Simulation summary

AcZn2PN4 [I-42m] / DFT (PBEsol) / single-crystal elastic constant C13: 123.3 GPa / single-crystal elastic constant C33: 177.4 GPa / single-crystal elastic constant C44: 84.17 GPa / Poisson's ratio from the Hill-averaged bulk and shear moduli: 0.303 / longitudinal wave speed cL in a polycrystal: 5.861 km s⁻¹ / transverse sound velocity vt of the polycrystalline aggregate: 3.115 km s⁻¹
IrAgCu2 intermetallic [P4/mmm] / DFT (LDA) / single-crystal elastic constant C13: 204.5 GPa / single-crystal elastic constant C33: 215.6 GPa / single-crystal elastic constant C44: 125.3 GPa / Poisson's ratio from the Hill-averaged bulk and shear moduli: 0.371 / longitudinal wave speed cL in a polycrystal: 4.648 km s⁻¹ / transverse sound velocity vt of the polycrystalline aggregate: 2.102 km s⁻¹
CaMgAsI [R-3m] / rVV10 / single-crystal elastic constant C13: 13.07 GPa / single-crystal elastic constant C33: 39.64 GPa / single-crystal elastic constant C44: 10.17 GPa / Poisson's ratio from the Hill-averaged bulk and shear moduli: 0.267
chalcopyrite zinc germanium dinitride / DFT (PBEsol) / single-crystal elastic constant C13: 145.9 GPa / single-crystal elastic constant C33: 256.7 GPa / single-crystal elastic constant C44: 141.1 GPa / Poisson's ratio from the Hill-averaged bulk and shear moduli: 0.272 / longitudinal wave speed cL in a polycrystal: 7.149 km s⁻¹ / transverse sound velocity vt of the polycrystalline aggregate: 4.002 km s⁻¹
LaScGa2 [P4/mmm] / hybrid DFT (HSE06) / single-crystal elastic constant C13: 48.40 GPa / single-crystal elastic constant C33: 117.7 GPa / single-crystal elastic constant C44: 57.56 GPa / Poisson's ratio from the Hill-averaged bulk and shear moduli: 0.257
Mg4N2ClI [R-3m] / DFT (PBEsol) / single-crystal elastic constant C13: 24.30 GPa / single-crystal elastic constant C33: 142.0 GPa / single-crystal elastic constant C44: 26.51 GPa / Poisson's ratio from the Hill-averaged bulk and shear moduli: 0.243 / longitudinal wave speed cL in a polycrystal: 6.139 km s⁻¹ / transverse sound velocity vt of the polycrystalline aggregate: 3.575 km s⁻¹
CaS2 [I4/mcm] / DFT (PBEsol) / single-crystal elastic constant C13: 26.08 GPa / single-crystal elastic constant C33: 107.2 GPa / single-crystal elastic constant C44: 34.81 GPa / Poisson's ratio from the Hill-averaged bulk and shear moduli: 0.241 / longitudinal wave speed cL in a polycrystal: 6.279 km s⁻¹ / transverse sound velocity vt of the polycrystalline aggregate: 3.667 km s⁻¹
WPt2Cu intermetallic [P4/mmm] / DFT (PBEsol) / single-crystal elastic constant C13: 205.2 GPa / single-crystal elastic constant C33: 332.9 GPa / single-crystal elastic constant C44: 146.2 GPa / Poisson's ratio from the Hill-averaged bulk and shear moduli: 0.299 / longitudinal wave speed cL in a polycrystal: 4.730 km s⁻¹ / transverse sound velocity vt of the polycrystalline aggregate: 2.534 km s⁻¹
Cu2IrZn intermetallic [P4/mmm] / DFT (PBEsol) / single-crystal elastic constant C13: 171.0 GPa / single-crystal elastic constant C33: 261.2 GPa / single-crystal elastic constant C44: 116.7 GPa / Poisson's ratio from the Hill-averaged bulk and shear moduli: 0.336 / longitudinal wave speed cL in a polycrystal: 4.870 km s⁻¹ / transverse sound velocity vt of the polycrystalline aggregate: 2.421 km s⁻¹
KLi2AsBr6 [R-3] / DFT (PBEsol) / single-crystal elastic constant C13: 5.83 GPa / single-crystal elastic constant C33: 18.17 GPa / single-crystal elastic constant C44: 4.64 GPa / Poisson's ratio from the Hill-averaged bulk and shear moduli: 0.265 / longitudinal wave speed cL in a polycrystal: 2.650 km s⁻¹ / transverse sound velocity vt of the polycrystalline aggregate: 1.499 km s⁻¹
RhCu2Al [P4/mmm] / DFT (PBEsol) / single-crystal elastic constant C13: 137.0 GPa / single-crystal elastic constant C33: 270.5 GPa / single-crystal elastic constant C44: 112.2 GPa / unscreened plasma energy averaged over polarisation directions: 5.371 eV / free-carrier plasma energy in the ab plane: 6.082 eV / free-carrier plasma energy in the c direction: 3.543 eV
MgHgS2 [P-4m2] / DFT (PBEsol) / single-crystal elastic constant C13: 51.97 GPa / single-crystal elastic constant C33: 65.24 GPa / single-crystal elastic constant C44: 24.55 GPa / Poisson's ratio from the Hill-averaged bulk and shear moduli: 0.370 / longitudinal wave speed cL in a polycrystal: 4.016 km s⁻¹ / transverse sound velocity vt of the polycrystalline aggregate: 1.824 km s⁻¹
PbB2SiO6 [R-3] / DFT (PBEsol) / single-crystal elastic constant C13: 96.25 GPa / single-crystal elastic constant C33: 140.2 GPa / single-crystal elastic constant C44: 42.85 GPa / Poisson's ratio from the Hill-averaged bulk and shear moduli: 0.300 / longitudinal wave speed cL in a polycrystal: 6.380 km s⁻¹ / transverse sound velocity vt of the polycrystalline aggregate: 3.411 km s⁻¹
MgY2Cu [P4/mmm] / DFT (PBEsol) / single-crystal elastic constant C13: 44.20 GPa / single-crystal elastic constant C33: 51.50 GPa / single-crystal elastic constant C44: 38.19 GPa / unscreened plasma energy averaged over polarisation directions: 3.660 eV / free-carrier plasma energy in the ab plane: 3.661 eV / free-carrier plasma energy in the c direction: 3.660 eV
VSe (vanadium(II) selenide) [P-6m2] / DFT (r2SCAN) / single-crystal elastic constant C13: 83.14 GPa / single-crystal elastic constant C33: 345.9 GPa / single-crystal elastic constant C44: 108.7 GPa / Poisson's ratio from the Hill-averaged bulk and shear moduli: 0.221 / longitudinal wave speed cL in a polycrystal: 6.285 km s⁻¹ / transverse sound velocity vt of the polycrystalline aggregate: 3.760 km s⁻¹
HgAsP [R3m] / DFT (r2SCAN) / single-crystal elastic constant C13: 6.88 GPa / single-crystal elastic constant C33: 20.80 GPa / single-crystal elastic constant C44: 2.73 GPa / Poisson's ratio from the Hill-averaged bulk and shear moduli: 0.272